scalar-relativistic MP2 run on an isolated pair of neutral He and Nb atoms, lowest electronic state found, relative to the separate atoms (remark: not checked against measurements) finished: potential energy of interaction with the atoms 0.3 Å apart = 744.4 eV, potential energy of interaction with the atoms 0.35 Å apart = 534.4 eV, potential energy of interaction with the atoms 0.4 Å apart = 389.1 eV, potential energy of interaction with the atoms 0.45 Å apart = 286.1 eV, potential energy of interaction with the atoms 0.5 Å apart = 212.8 eV, potential energy of interaction with the atoms 0.6 Å apart = 122.2 eV